- rhombohedral MoAsTe (R-3m, #166), without spin polarization: r²SCAN+D4 density ρ 7.40 g/cc
- triclinic Rb4Ga4SiBr12 (P1, #1): r²SCAN+rVV10 net magnetization 0.00 Bohr magnetons per atom
- monoclinic Sn2SiS4 (C2/c, #15): r²SCAN+rVV10 net magnetization 0.00 Bohr magnetons per atom
- cubic KCeNiAcO6 (F-43m, #216): r²SCAN+rVV10 density ρ 7.07 g/cc, formation energy ΔE_cp relative to the most competing phases 80 meV per atom, cohesive energy (E_coh) 5.70 eV atom⁻¹
- orthorhombic CaAgSb (Pnma, #62): r2SCAN electron band mass 0.54 m0
- hexagonal RbAu (rubidium auride) (P63/mmc, #194): r2SCAN net magnetization 0.00 Bohr magnetons per atom
- cubic Li2CuSb (F-43m, #216): r2SCAN density ρ 5.30 g/cc, formation energy ΔE_cp relative to the most competing phases 27 meV per atom, cohesive energy (E_coh) 2.87 eV atom⁻¹
- orthorhombic Na2BeF4 (sodium tetrafluoroberyllate) (Pnma, #62): r²SCAN+rVV10 density ρ 2.71 g/cc, formation energy ΔE_cp relative to the most competing phases 7 meV per atom, cohesive energy (E_coh) 4.65 eV atom⁻¹ [experiment: density 2.47 g/cm³ (orthorhombic, 298 K)]